| formula | symmetry | method | calculated excess of the least direct gap over the band gap by DD-RSH-CAM [eV] |
|---|---|---|---|
| BiBO3 | P2_1/c, monoclinic | DD-RSH-CAM with spin-orbit coupling | 0.04 |